{"compound": "amorphous SiO₂ surface with an F coverage of 4.1 nm⁻²", "system": "ligand transfer F* + HCOOH → HCOO* + HF, which hands HCOO to a top Si atom (originally bonded to 3 O and 1 F), cell area 1.45 nm²", "method": "r2SCAN+rVV10", "remark": "one patch of a glass that a learned potential made; the surface is metastable, as it has a lower form", "Bader charge of the reacting Si at the TS [e]": 3.36, "Bader charge of the reacting F at the TS [e]": -0.81, "Bader charge of the reacting H at the TS [e]": 0.69}
{"compound": "3C-SiC", "space_group": "F-43m", "system": "Mg on C's site, charge +4, Mg relaxed off the site, like an interstitial beside a vacancy", "method": "PBEsol (partly with r2SCAN force constants) + T-matrix", "remark": "not checked against measurements; the defect's scattering is probably a little low; a charged defect's resonance can depend on the cell's size; from a small supercell, whose images affect the defect strongly", "lowest resonance frequency in phonon scattering from the phase shifts, including broad resonances [THz]": 4.0}
{"compound": "hexagonal gallium nitride", "system": "substitutional Sc on the Ga site adjacent to substitutional Zn on the Ga site, charge state 0, total spin 1/2, point group approx. Cs", "method": "HSE06 hybrid DFT", "net unpaired spin on all gallium atoms combined [electrons]": -0.03, "net unpaired spin on all nitrogen atoms combined [electrons]": 0.98, "net unpaired spin on all scandium atoms combined [electrons]": 0.01, "net unpaired spin on all zinc atoms combined [electrons]": 0.04}
{"compound": "m-hafnium oxide", "system": "substitutional F on the O site adjacent to substitutional Ti on the Hf site, 3-fold Hf-coordinated O site, mean distance 2.08 Å, total magnetic moment 0 μB for q = +1 and 1 μB for q = 0, metastable configuration for q = 0", "method": "HSE06 hybrid DFT", "remark": "such barriers missed their lab check, and real ones can be far lower", "classical e⁻ capture barrier (CCD curve crossing, q_initial = +1) [eV]": 0.36, "Eb (Marcus), electron capture, q = +1 [eV]": 0.37}
{"compound": "clean Rh(111) surface", "system": "band of the symmetric Rh-Si stretch of SiH bonded to Cl and two Rh (mixed with the Si-Cl stretch of Cl bonded to Rh and Si; one mode per cell) at the reacting site before the step SiH2Cl* → SiH2* + Cl* (earlier: SiH2Cl2 dissociates at its bond to Cl), simulation cell of 1.0 nm²", "method": "r2SCAN+rVV10", "remark": "not checked against measurements", "surface-normal component of the infrared intensity per cell [km/mol]": 9.8}
{"compound": "molybdenum", "space_group": "Im-3m", "system": "W_Mo-N_i pair, 1.94 Å pair in a 108-site cell, 4 host atoms common to both first shells, N–Mo coordination number 5", "method": "RPBE on rescaled r2SCAN geometries", "remark": "not checked against measurements", "binding energy of the complex (positive if association is favoured) [eV]": -0.109}
{"compound": "interstitial oxygen in amorphous indium gallium zinc oxide (In:Ga:Zn = 3:1:2)", "system": "where the defect of charge 0 is a peroxide species, first O coordinated to Ga at 1.86 Å and In at 2.27 Å, second to Zn at 2.02 Å and In at 2.32 Å", "method": "r2SCAN meta-GGA", "remark": "a learned potential made the glass; not checked against measurements, and a related check on crystals missed; a single hole may be bound too weakly; one site in one model", "effective two-electron correlation energy (U_eff) [eV]": -0.45}
{"compound": "clean (100) facet of the cubic polymorph of TaN (distorted structure)", "system": "Cl atom (bonded to W, and to Ta of the surface; Cl-W 2.43 Å, Cl-surface Ta 2.41 Å; one of 2 alike) of intact adsorbed WCl5, adsorbed at a surface density of 0.65 × 10¹⁴ per cm²", "method": "PBEsol ΔSCF on r2SCAN+rVV10 geometries", "remark": "not checked against measurements; the thin slab distorts; the surface is metastable, as it has a lower form; the slab is probably too thin, so it may be 0.4 eV off", "Cl 2p3/2 BE shift (after adding the work function of the surface without adsorbates, reference: Cl attached to H in HCl vapor) [eV]": -4.38}
{"compound": "alpha-Al2O3", "space_group": "R-3c", "system": "F on O's site next to Ge on Al's site, charge +1, spin 1/2, about C1 symmetry, nucleus: O with 1 Ge at 1.88 Å and 3 Al at 1.89 to 2.05 Å, 1.88 Å from the atom with the most spin", "method": "HSE06 hybrid DFT", "remark": "this charge is never the stable one", "a_iso(¹⁷O) [MHz]": -8.49, "electron–nuclear dipolar coupling constant T for ¹⁷O (A∥ = A_iso + 2T) [MHz]": -3.41, "∫(ρ↑ − ρ↓) dV over the atom's Voronoi cell [electrons]": 0.016, "s-orbital spin population in the atom's PAW sphere [electrons]": 0.001, "integrated p spin density inside the atomic PAW sphere [electrons]": 0.013}
{"compound": "wurtzite aluminum nitride", "space_group": "P6₃mc", "system": "substitutional B on the Al site adjacent to substitutional Ca on the Al site, charge 0, spin 1/2, about Cs symmetry, nucleus: N with 4 Al at 1.87 to 1.89 Å, 2.9 Å from the atom with the most spin, mean of 2 alike", "method": "HSE06 hybrid DFT", "isotropic part of the nitrogen-14 hyperfine tensor [MHz]": 3.69, "¹⁴N dipolar HFCC A_dip (A∥ = A_iso + 2A_dip) [MHz]": 2.46, "CQ(¹⁴N) [MHz]": -0.26, "EFG asymmetry parameter η": 0.46, "∫(ρ↑ − ρ↓) dV over the atom's Voronoi cell [electrons]": 0.042, "s-orbital spin population in the atom's PAW sphere [electrons]": 0.002}
{"compound": "cobalt disilicide", "space_group": "Fm-3m", "system": "substitutional La on the Si site", "method": "PBEsol on r2SCAN geometries", "remark": "not checked against measurements", "solution energy of La relative to bulk La and bulk Si [eV]": 3.23}
{"compound": "atomic Cl adsorbed on Al-terminated Al3Ti(110) precovered with 11.4 Cl per nm²", "system": "1.4 nm² cell", "method": "rev-vdW-DF2", "remark": "this method missed its lab check on clean surfaces; the surface itself rearranges; the layer rearranges into a lower form than its reference; an adsorbed state may be short-lived; may include a further rebuilding of the surface", "Ead (negative = bound) [eV]": -2.99, "change in adsorption energy relative to the clean surface (positive = weaker binding) [eV]": 0.71}
{"compound": "non-crystalline Ga-Zn oxide of metal composition Ga:Zn = 1:1", "system": "H atom (neighbours Ga at 1.64 Å (which has 3 O), Ga at 1.80 Å (3 O); nearest O at 2.62 and 2.70 Å) at an O vacancy holding one H (charge 0; as H on metal; the missing O was bonded to 2 Ga and 1 Zn; nearest metals Ga at 1.7 Å, Ga at 1.9 Å, Zn at 2.3 Å, Zn at 3.0 Å and Zn at 3.3 Å)", "method": "HSE06 on r2SCAN geometries", "remark": "a learned potential made the glass; it may ionize in a larger cell; this form is never the stable one in HSE06", "s-orbital spin population in the atom's PAW sphere [electrons]": 0.014}
{"compound": "NH₂/H-terminated Si(100)-(2×1) (one of each per dimer, all NH₂ on the same side of the dimer row)", "system": "band of the N-C stretch of CH2 bonded to C and N (mixed with the N-C stretch of CH3 bonded to N; the higher in wavenumber of 2 such; 3 modes per cell) at the reacting site after the step N-H* + Hf(NEtMe)4 → N-Hf(NEtMe)3* + HNEtMe, simulation cell of 1.2 nm²", "method": "rev-vdW-DF2", "remark": "the product may have lower forms", "intensity-weighted ⟨ν̃_harm⟩ [cm⁻¹]": 1147}
{"compound": "a-InGaZnO (In:Ga:Zn = 2:1:2)", "system": "O atom (neighbours Ga at 1.89 Å (which has 5 O), Zn at 1.90 Å (4 O), Zn at 1.91 Å (5 O); 3.95 Å from the defect) at an O vacancy (charge 0; the missing O was bonded to 1 In and 3 Zn; nearest metals Zn at 1.5 Å, In at 1.9 Å, Zn at 2.3 Å, Zn at 2.5 Å and Zn at 3.7 Å), spectral broadening 1 eV, measured ZnO peak used as the energy calibration standard", "method": "LAK with a full core hole on r2SCAN geometries", "remark": "such values missed their lab check; a learned potential made the glass", "E_peak (O K-edge XAS, peak 5 of 5) [eV]": 547.4}
{"compound": "bare monoclinic ZrO₂(-111) substrate", "system": "ordered monolayer of the alcohol C10H5F17O (R-OH → RO* + H*, R = 1H,1H,2H,2H-perfluorodecyl, H* on a surface anion), surface density 3.38 molecules per nm², 3 in each cell", "method": "BEEF-vdW on rev-vdW-DF2 geometries", "remark": "not checked against measurements; protons moved, so the layer isn't quite the equation's product", "reaction energy per molecule relative to the uncoated surface and gas-phase molecules (negative = favorable) [eV]": -1.72}
{"compound": "(111) face of TiN with NH filling all positions of the missing next nitrogen layer", "system": "Si atom (in C4H12NSi; bonded to 2 H and N, and to N of the surface) of the adsorbed product of the step N-H* + SiH2(NEt2)2 → N-SiH2(NEt2)* + HNEt2, adsorbed at a surface density of 1.08 × 10¹⁴ per cm²", "method": "r2SCAN on r2SCAN+rVV10 geometries", "remark": "an idealized termination; the product may have lower forms; the hole is probably overscreened in this small cell", "Bader charge on Si in the core-hole state, including the charge of the hole [e]": 2.39, "adsorbate's uptake of Bader electrons in response to core ionisation (overstates the charge transfer)": 0.59}
{"compound": "Al(CH₃)₃ adsorbate on Ru(10-15) with a preadsorbed Me-amd density of 2.4 nm⁻²", "system": "1.69 nm² cell, Me-amd: N,N'-dimethylacetamidinate", "method": "RPBE//rev-vdW-DF2", "remark": "the same calculation in rev-vdW-DF2 missed its lab check on clean surfaces; an adsorbed state may be short-lived; it may split as it lands", "Ead (negative = bound) [eV]": 0.26}
{"compound": "non-crystalline Si₃N₄ with 4.3 F and 4.3 NH terminations per nm²", "system": "Zr atom (bonded to 4 Cl, and to N of the surface) of intact adsorbed ZrCl4, adsorbed at a surface density of 0.86 × 10¹⁴ per cm²", "method": "r2SCAN+rVV10", "remark": "one small patch, and a learned potential made the glass; the surface is metastable, as it has a lower form", "shortest Zr–Cl bond [Å]": 2.34, "Zr-Cl bond length (max) [Å]": 2.37, "Zr(adsorbate)-N(surface) bond distance [Å]": 2.42, "perpendicular height above the outermost heavy atom of the adsorbate-free substrate [Å]": 1.6}
{"compound": "zinc-blende GaAs", "space_group": "F-43m", "system": "Te on As's site next to a vacancy of Ga, charge 0, spin 1, about C3v symmetry, nucleus: Ga with 4 As at 2.45 to 2.46 Å, 4.82 Å from the atom with the most spin, mean of 6 alike", "method": "DD-PBE0 on HSE06 geometries", "remark": "the ground state is unsure; probably depends on the cell's size; the isotropic part lacks core polarization", "A_iso(⁶⁹Ga) [MHz]": -5.44, "⁶⁹Ga anisotropic hyperfine parameter b (A∥ = a + 2b) [MHz]": 0.18}
{"compound": "C overlayer of adatoms on Al-terminated Ni₂Al₃(10-11)", "system": "A = 1.21 nm²", "method": "rev-vdW-DF2", "remark": "not checked against measurements; the surface itself rearranges", "integral formation energy per adsorbate at 9.9 nm⁻², CH₄(g)/H₂(g) references [eV]": 1.93, "integral formation energy per adsorbate at 12.4 nm⁻², CH₄(g)/H₂(g) references [eV]": 2.19}
{"compound": "wurtzite ZnO with Ca on 50% of the cation sites", "system": "stress-free, one quasi-random Zn24Ca24O48 cell, single domain", "method": "DFT-LDA", "remark": "not checked against measurements", "C11 [GPa]": 154, "C12 [GPa]": 118, "C13 [GPa]": 87, "C33 [GPa]": 100, "C44 [GPa]": 46}
{"compound": "a free-standing (001) film of 6 cation layers cut from antipolar orthorhombic (Pbca) Hf0.5Zr0.5O2", "system": "indexed on a 10.0 × 5.2 × 5.1 Å cell, Hf and Zr in alternate planes, bare, doped with 1 Sr for Hf and 1 O vacancy per 53 Å² cell, dopants in the middle layers", "method": "one-shot HSE06 on r2SCAN+rVV10 orbitals and geometries", "remark": "not checked against measurements; the doped film is only metastable; the k-mesh can miss a band edge", "ionization energy of the surface with the higher vacuum level [eV]": 8.11, "ionization energy of the surface with the lower vacuum level [eV]": 7.86, "electron affinity Eea of the termination with the higher vacuum energy [eV]": 2.94, "EEA on the low-vacuum-level side of the slab [eV]": 2.68, "calculated band gap (counting any surface states) [eV]": 5.17}
{"compound": "non-crystalline In-Zn oxide of metal composition In:Zn = 1:2", "system": "H atom (of a hydroxyl; nearest O at 0.974 and 2.08 Å; its O has Zn at 2.07 Å (which has 4 O), In at 2.17 Å (5 O), Zn at 2.21 Å (4 O)) at an O vacancy holding two H (charge +2; as one H on metal and a hydroxyl; the missing O was bonded to 2 In and 2 Zn; nearest metals In at 2.1 Å, Zn at 2.1 Å, Zn at 2.4 Å, In at 2.8 Å and Zn at 3.0 Å)", "method": "LAK on r2SCAN geometries", "remark": "such values missed their lab check, which had only other elements; a learned potential made the glass", "C_Q(²H) [MHz]": 0.269, "EFG asymmetry parameter η": 0.03}
{"compound": "Pt", "space_group": "Fm-3m", "system": "(354) surface, unreconstructed, vicinal to (111)", "method": "r2SCAN+rVV10 on rescaled PBEsol geometries", "remark": "not checked against measurements", "vacuum work function [eV]": 5.63, "experimental value": "Pt (Fm-3m): work function = 5.6 eV (before Cs adsorption)"}
{"compound": "reaction HfH(cyclo[CCHCHCHCH])CpCl* → HfHCpCl* + cyclo[CCHCHCHCH]* on Hf/N-terminated HfN(100)", "method": "r2SCAN+rVV10//rev-vdW-DF2", "remark": "this method puts whole depositions too far uphill", "energy change of the surface reaction, each species adsorbed on its own [eV]": 0.55}
{"compound": "lanthanum–rhenium neutral-atom pair in isolation", "system": "lowest electronic state identified", "method": "scalar-relativistic r2SCAN", "energy spacing of the two most stable electronic configurations identified at an interatomic distance of 0.5 Å [eV]": 0.03, "energy spacing of the two most stable electronic configurations identified at an interatomic distance of 0.6 Å [eV]": 0.13, "energy spacing of the two most stable electronic configurations identified at an interatomic distance of 0.7 Å [eV]": 0.13, "energy spacing of the two most stable electronic configurations identified at an interatomic distance of 0.8 Å [eV]": 0.45, "energy spacing of the two most stable electronic configurations identified at an interatomic distance of 0.9 Å [eV]": 0.46, "energy spacing of the two most stable electronic configurations identified at an interatomic distance of 1 Å [eV]": 0.46}
{"compound": "non-crystalline In-Zn oxide of metal composition In:Zn = 2:1", "system": "O atom (bonded to 4 In at 2.11 to 2.28 Å) (the lower in coupling of 2 such), defect-free, melt-quenched sample 4", "method": "r2SCAN with semicore states", "remark": "such values missed their lab check; a learned potential made the glass", "¹⁷O QCC (C_Q) [MHz]": 1.78}